DFT results

r2SCAN on HSE06 geometries predicts that Ag on Ge's site in rutile GeO2 in P42/mnm (charge -1, spin 1, about D2h symmetry, nucleus: Ge with 6 O at 1.82 to 1.93 Å, 2.91 Å from the atom with the most spin, mean of 2 alike) (remark: the isotropic part lacks core polarization) has an isotropic hyperfine coupling A_iso of the ⁷³Ge nucleus of 5.18 MHz and a ⁷³Ge anisotropic hf coupling A_aniso (A∥ = A_iso + 2A_aniso) of -0.08 MHz.

PBEsol on HSE06 geometries gives a substitutional mercury atom in germanium (Ge) (at the measured lattice, charge -1, spin 1/2, about Cs symmetry, nucleus: Ge with 4 Ge at 2.44 to 2.46 Å, 6.23 Å from the atom with the most spin, mean of 2 alike) (remark: probably depends on the cell's size; sensitive to the k-mesh; the isotropic part lacks core polarization) an isotropic hyperfine coupling A_iso of the ⁷³Ge nucleus of -4.10 MHz and a ⁷³Ge anisotropic hf coupling A_aniso (A∥ = A_iso + 2A_aniso) of -1.58 MHz.

HSE06 gives Ge on C's site next to Mg on C's site in C in Fd-3m (charge +1, spin 1/2, about Cs symmetry, nucleus: Ge with 4 C at 1.85 to 2.35 Å and 1 Mg at 2.25 Å, part of the defect, 2.45 Å from the atom with the most spin) (remark: the isotropic part lacks core polarization) an isotropic hyperfine coupling A_iso of the ⁷³Ge nucleus of 23.4 MHz and a ⁷³Ge anisotropic hf coupling A_aniso (A∥ = A_iso + 2A_aniso) of 1.20 MHz.